cubic In2 Lu6 N1 (Fm-3m, No. 225), in the unit cell of Sc6In2N; HSE06; calculated band gap 0.00 eV